Simulation summary

- dissociation of adsorbed PH into adsorbed H and P on Si-terminated Mo3Si(110): optB88-vdW//rev-vdW-DF2 (remark: not checked against measurements) reaction energy at infinite separation of the adsorbed species 0.00 eV
- the reaction C2* → 2 C* on Ru(0001): RPBE//rev-vdW-DF2 (remark: not checked against measurements) reaction energy at infinite separation of the adsorbed species -0.68 eV